TiPd2Sn [P4/mmm] by HISS -> DOS near EF (about ±0.2 eV) 0.286 states/eV per atom, average Fermi velocity 6.187 10⁵ m/s